Q: What does PET-OMAD-S+D3(BJ) (machine-learned potential) give for Sb2Sc4Se9 (No. 8)?
A: The V/N is 22.9 Å^3/atom.